| Compound | Space group | Case | Method | Remark | Specific surface energy [J/m^2] |
|---|---|---|---|---|---|
| RhPt | R-3m | (11-20) surface, 5.5 Å film | PET-MAD-S 1.6 (machine-learned potential) | - | 2.4 |
| PtCuAl4 | Cmme | (110) facet, thickness t = 8.9 Å | PBE | - | 1.1 |
| monoclinic CoGe | - | (100) facet, thickness t = 16.9 Å | PBEsol | doubtful: it includes the strain energy of another functional's geometry | 2.0 |
| TiTaO4 | Cmmm | (010) facet, thickness t = 13.5 Å | r2SCAN+rVV10 | doubtful: it includes the strain energy of another functional's geometry | 0.8 |